## monoclinic Ag3 Au2 Sr2 in C2/m
r2SCAN meta-GGA results
remark: metallic, and in good metals electrons carry most of the heat
Pugh's ductility index (B/G): 2.77
vl: 3.14 km s⁻¹
transverse sound velocity: 1.55 km s⁻¹
mean acoustic wave velocity: 1.74 km s⁻¹
θD: 180 K
lower limit of lattice thermal conductivity: 0.42 W/mK